DFT results

Calculations on a zirconium dopant on an aluminum site in AlN (charge -1, spin 1, about C3v symmetry, nucleus: Al with 4 N at 1.83 to 1.90 Å, 3.2 Å from the atom with the most spin, mean of 6 alike) with DD-PBE0 on HSE06 geometries (remark: the isotropic part lacks core polarization) yield an isotropic ²⁷Al hyperfine coupling a of 10.0 MHz and an axial ²⁷Al hyperfine coupling b (A∥ = a + 2b) of 0.61 MHz.

Calculations on a germanium dopant on an aluminum site complexed with a germanium dopant on an aluminum site in corundum (Al2O3) (charge -1, spin 1/2, about C1 symmetry, nucleus: Al with 6 O at 1.82 to 1.99 Å, 2.85 Å from the atom with the most spin) with PBEsol on HSE06 geometries (remark: this charge is never the stable one; the isotropic part lacks core polarization) yield an isotropic ²⁷Al hyperfine coupling a of -4.61 MHz and an axial ²⁷Al hyperfine coupling b (A∥ = a + 2b) of 0.46 MHz.